DFT results

GGA-PBEsol predicts that the band of the Si-O stretch of OH bonded to Si (mixed with the motion of the slab's own bonds; bend of OH bonded to Si; 5 modes per cell) at the reacting site before the step O-H* + HfCl4 → O-HfCl3* + HCl on amorphous SiO2 surface carrying 4.1 × 10¹⁴ OH/cm² (supercell cross-section 1.5 nm²) (remark: not checked against measurements; one small patch, and a learned potential made the glass; rough, from few k-points) has an IIR per cell (in-plane, x + y) of 650 km/mol.